| Compound | System | Functional | Remark | Result |
|---|---|---|---|---|
| •Si≡C3 center with F added close to the SiO<sub>2</sub>/4H-SiC{0001} interface | Si-face (0001) 4H-SiC under study at interface 1 with SiO<sub>2</sub>, defect depth 0.8 Å in the 4H-SiC | DFT-HSE06 | one site in one model; the site was built around H, so may be tight; a lower structure may be missing; not checked against measurements | binding energy (positive if bound) relative to a free F atom (charge 0 before and after) 5.86 eV; binding energy (positive if bound) relative to a free F atom (Fermi level at the VBM of 4H-SiC) 4.14 eV; binding energy (positive if bound) relative to a free F atom (Fermi level at mid-gap of 4H-SiC) 5.71 eV; binding energy (positive if bound) relative to a free F atom (Fermi level at the CBM of 4H-SiC) 5.78 eV |
| Si<sub>4</sub>O<sub>5</sub>N<sub>2</sub> on (001)-oriented Si | Si dangling bond (backed by three Si, a centre of the Pb family) with added F near the interface, at a depth of 0.9 Å in the Si from interface 1 | HISS | one site in one model; the site was built around H, so may be tight; a lower structure may be missing; not checked against measurements | binding energy (positive if bound) relative to a free F atom (charge 0 before and after) 5.21 eV; binding energy (positive if bound) relative to a free F atom (Fermi level at the VBM of Si) 5.21 eV; binding energy (positive if bound) relative to a free F atom (Fermi level at mid-gap of Si) 5.21 eV; binding energy (positive if bound) relative to a free F atom (Fermi level at the CBM of Si) 5.21 eV |
| Si dangling bond (backed by three O) with added F near the interface of SiO2 on Si(001) | 3.1 Å from interface 1 on the amorphous SiO<sub>2</sub> side | DFT-HSE06 | one site in one model; the site was built around H, so may be tight; a lower structure may be missing; not checked against measurements | binding energy (positive if bound) relative to a free F atom (charge 0 before and after) 7.02 eV; binding energy (positive if bound) relative to a free F atom (Fermi level at the VBM of Si) 6.76 eV; binding energy (positive if bound) relative to a free F atom (Fermi level at mid-gap of Si) 7.02 eV; binding energy (positive if bound) relative to a free F atom (Fermi level at the CBM of Si) 7.02 eV |
| O vacancy with added F near the interface of Al2O3 on GaN(0001) | 0.8 Å from the Ga-face GaN (0001) interface (interface 1) into the amorphous Al<sub>2</sub>O<sub>3</sub> | DFT-HSE06 | one site in one model; a lower structure may be missing; not checked against measurements | binding energy (positive if bound) relative to a free F atom (Fermi level at the VBM of GaN) 4.24 eV; binding energy (positive if bound) relative to a free F atom (Fermi level at mid-gap of GaN) 5.84 eV |
| As dangling bond (backed by one As, one Ga and one In) with added F near the interface of Al2O3 on As-terminated In0.5Ga0.5As(001) | 0.9 Å beneath the top (001) surface of In<sub>0.5</sub>Ga<sub>0.5</sub>As, As-terminated, in contact with Al<sub>2</sub>O<sub>3</sub>, interface 1 | HISS | one site in one model; the site was built around H, so may be tight; a lower structure may be missing; the passivant doesn't stay bonded at the defect; the defect moves or rebonds away from this site; not checked against measurements | binding energy (positive if bound) relative to a free F atom (charge -1 before and after) 5.24 eV; binding energy (positive if bound) relative to a free F atom (Fermi level at mid-gap of In0.5Ga0.5As) 5.24 eV; binding energy (positive if bound) relative to a free F atom (Fermi level at the CBM of In0.5Ga0.5As) 5.55 eV |
| silicon dangling bond (three carbon neighbors) with added fluorine near the interface between Al<sub>2</sub>O<sub>3</sub> and the (0001) face of 4H-SiC | Si-face (0001) 4H-SiC under study at interface 1 with Al<sub>2</sub>O<sub>3</sub>, defect depth 0.9 Å in the 4H-SiC | DFT-HSE06 | one site in one model; the site was built around H, so may be tight; a lower structure may be missing; not checked against measurements | binding energy (positive if bound) relative to a free F atom (charge 0 before and after) 6.14 eV; binding energy (positive if bound) relative to a free F atom (Fermi level at the VBM of 4H-SiC) 4.49 eV; binding energy (positive if bound) relative to a free F atom (Fermi level at mid-gap of 4H-SiC) 6.06 eV; binding energy (positive if bound) relative to a free F atom (Fermi level at the CBM of 4H-SiC) 5.53 eV |
| silicon dangling bond backed by one atom each of germanium, oxygen and silicon with added fluorine close to where HfO<sub>2</sub>/SiO<sub>2</sub> meets Si<sub>0.5</sub>Ge<sub>0.5</sub>(001) strained to silicon | depth 0.6 Å in Si<sub>0.5</sub>Ge<sub>0.5</sub> from interface 1, upper Si<sub>0.5</sub>Ge<sub>0.5</sub>(001)/SiO<sub>2</sub> interface | DFT-HSE06 | one site in one model; the site was built around H, so may be tight; a lower structure may be missing; not checked against measurements | binding energy (positive if bound) relative to a free F atom (charge 0 before and after) 5.98 eV; binding energy (positive if bound) relative to a free F atom (Fermi level at the VBM of Si0.5Ge0.5) 5.98 eV; binding energy (positive if bound) relative to a free F atom (Fermi level at mid-gap of Si0.5Ge0.5) 5.98 eV; binding energy (positive if bound) relative to a free F atom (Fermi level at the CBM of Si0.5Ge0.5) 5.98 eV |
| O vacancy with added F near the interface of orthorhombic Hf0.5Zr0.5O2(100) on amorphous SiO2 | 0.3 Å deep in the o-phase Hf<sub>0.5</sub>Zr<sub>0.5</sub>O<sub>2</sub>, relative to interface 1 | DFT-r2SCAN | one site in one model; not checked against measurements | binding energy (positive if bound) relative to a free F atom (charge +1 before and after) 7.05 eV; binding energy (positive if bound) relative to a free F atom (charge 0 before and after) 4.14 eV; binding energy (positive if bound) relative to a free F atom (Fermi level at the VBM of orthorhombic Hf0.5Zr0.5O2) 3.28 eV; binding energy (positive if bound) relative to a free F atom (Fermi level at mid-gap of orthorhombic Hf0.5Zr0.5O2) 5.50 eV; binding energy (positive if bound) relative to a free F atom (Fermi level at the CBM of orthorhombic Hf0.5Zr0.5O2) 4.45 eV |
| (Al_Ga + F) near the a-SiO<sub>2</sub>/a-InGaZnO<sub>4</sub> interface (model 2) | 4.1 Å from interface 1 on the amorphous InGaZnO<sub>4</sub> side | DFT-HSE06 | one site in one model; includes a wider rearrangement of the stack; not checked against measurements | binding energy (positive if bound) relative to a free F atom (Fermi level at the VBM of amorphous InGaZnO4) 3.24 eV; binding energy (positive if bound) relative to a free F atom (Fermi level at mid-gap of amorphous InGaZnO4) 2.18 eV; binding energy (positive if bound) relative to a free F atom (Fermi level at the CBM of amorphous InGaZnO4) 3.49 eV |
| V_O with added F near the a-Al<sub>2</sub>O<sub>3</sub>/a-In<sub>3</sub>GaZn<sub>2</sub>O<sub>8</sub> interface | 0.4 Å from interface 1 on the amorphous In<sub>3</sub>GaZn<sub>2</sub>O<sub>8</sub> side | DFT-HSE06 | one site in one model; a lower structure may be missing; not checked against measurements | binding energy (positive if bound) relative to a free F atom (Fermi level at the VBM of amorphous In3GaZn2O8) 2.21 eV; binding energy (positive if bound) relative to a free F atom (Fermi level at mid-gap of amorphous In3GaZn2O8) 3.34 eV; binding energy (positive if bound) relative to a free F atom (Fermi level at the CBM of amorphous In3GaZn2O8) 4.47 eV |
| V_O with added F near the a-Al<sub>2</sub>O<sub>3</sub>/a-InGaZnO<sub>4</sub> interface | 1.5 Å from interface 1 on the amorphous InGaZnO<sub>4</sub> side | DFT-r2SCAN | one site in one model; the carrier is trapped on other atoms nearby; not checked against measurements | binding energy (positive if bound) relative to a free F atom (charge +1 before and after) 5.93 eV |
| an O vacancy with added F near the interface of amorphous HfO2 on amorphous InGa3Zn2O8 | 6.3 Å into the amorphous InGa3Zn2O8 from interface 1 | HISS | one site in one model; a nearby site is lower; a lower state of another sort isn't counted; a lower structure may be missing; includes a wider rearrangement of the stack; not checked against measurements | binding energy (positive if bound) relative to a free F atom (Fermi level at the VBM of amorphous InGa3Zn2O8) 3.60 eV; binding energy (positive if bound) relative to a free F atom (Fermi level at mid-gap of amorphous InGa3Zn2O8) 5.51 eV |
| V_O with added F near the a-HfO<sub>2</sub>/a-SiO<sub>2</sub> interface | 0.3 Å from interface 1 on the amorphous HfO<sub>2</sub> side | DFT-r2SCAN | one site in one model; its depth differs with its charge; not checked against measurements | binding energy (positive if bound) relative to a free F atom (charge +1 before and after) 7.09 eV |
| Si dangling bond (backed by two Si and one O) with added F near the interface of HfO2/SiO2 on Si(001) | 0.6 Å deep in Si, interface 1, top SiO<sub>2</sub>/Si(001) interface | HISS | one site in one model; the site was built around H, so may be tight; a lower structure may be missing; not checked against measurements | binding energy (positive if bound) relative to a free F atom (charge 0 before and after) 6.09 eV; binding energy (positive if bound) relative to a free F atom (Fermi level at the VBM of Si) 5.59 eV; binding energy (positive if bound) relative to a free F atom (Fermi level at mid-gap of Si) 6.09 eV; binding energy (positive if bound) relative to a free F atom (Fermi level at the CBM of Si) 6.09 eV |
| an O vacancy with added F near the interface of amorphous HfO2 on amorphous InGaZnO4 | 1.0 Å into the amorphous InGaZnO4 from interface 1 | DFT-r2SCAN | one site in one model; not checked against measurements | binding energy (positive if bound) relative to a free F atom (charge 0 before and after) 4.50 eV |
| Si dangling bond (backed by two O and one Ge) with added F near the interface of SiO2 on Ge(001) | 1.1 Å from interface 2 on the amorphous SiO<sub>2</sub> side | DFT-r2SCAN | one site in one model; a nearby site is lower; a lower state of another sort isn't counted; the site was built around H, so may be tight; a lower structure may be missing; not checked against measurements | binding energy (positive if bound) relative to a free F atom (charge 0 before and after) 6.56 eV |
| V_O with added F near the a-HfO<sub>2</sub>/a-InGaZn<sub>4</sub>O<sub>7</sub> interface | 1.8 Å from interface 1 on the amorphous HfO<sub>2</sub> side | HISS | one site in one model; the defect moves or rebonds away from this site; a lower structure may be missing; not checked against measurements | binding energy (positive if bound) relative to a free F atom (Fermi level at the VBM of amorphous InGaZn4O7) 1.06 eV; binding energy (positive if bound) relative to a free F atom (Fermi level at mid-gap of amorphous InGaZn4O7) 2.76 eV; binding energy (positive if bound) relative to a free F atom (Fermi level at the CBM of amorphous InGaZn4O7) 4.46 eV |
| an In dangling bond (backed by two As and one O) with added F near the interface of HfO2 on In-terminated InAs(001) | 0.2 Å into the InAs from interface 1, the upper cation-terminated (001) face of InAs against HfO2 | DFT-HSE06 | one site in one model; the site was built around H, so may be tight; a lower structure may be missing; the passivant also bonds to other atoms; not checked against measurements | binding energy (positive if bound) relative to a free F atom (charge 0 before and after) 4.91 eV; binding energy (positive if bound) relative to a free F atom (Fermi level at the VBM of InAs) 3.91 eV; binding energy (positive if bound) relative to a free F atom (Fermi level at mid-gap of InAs) 4.03 eV; binding energy (positive if bound) relative to a free F atom (Fermi level at the CBM of InAs) 4.15 eV |
| a Si dangling bond (backed by three Si) with added F near the interface of HfO2 on Si(001) | 0.6 Å into the Si from interface 1, the upper (001) face of Si against HfO2 | HISS | one site in one model; a nearby site is lower; a lower state of another sort isn't counted; the site was built around H, so may be tight; a lower structure may be missing; not checked against measurements | binding energy (positive if bound) relative to a free F atom (Fermi level at the VBM of Si) 5.27 eV |
| V_O with added F near the a-HfO<sub>2</sub>/a-In<sub>2</sub>O<sub>3</sub> interface | 5.4 Å from interface 1 on the amorphous HfO<sub>2</sub> side | DFT-HSE06 | one site in one model; a nearby site is lower; a lower state of another sort isn't counted; a lower structure may be missing; not checked against measurements | binding energy (positive if bound) relative to a free F atom (Fermi level at the VBM of amorphous In2O3) 3.48 eV; binding energy (positive if bound) relative to a free F atom (Fermi level at mid-gap of amorphous In2O3) 4.50 eV; binding energy (positive if bound) relative to a free F atom (Fermi level at the CBM of amorphous In2O3) 5.52 eV |
| O vacancy with added F near the interface of SiO2 on Si0.75Ge0.25(001) strained to Si | 1.8 Å from interface 1 on the amorphous SiO<sub>2</sub> side | DFT-HSE06 | one site in one model; not checked against measurements | binding energy (positive if bound) relative to a free F atom (charge 0 before and after) 4.26 eV; binding energy (positive if bound) relative to a free F atom (Fermi level at the CBM of Si0.75Ge0.25) 4.42 eV |